DFT results

Calculations on CuGaSi2As4 (P-42c) with DFT-HSE06 yield a formation energy of -0.20 eV atom⁻¹.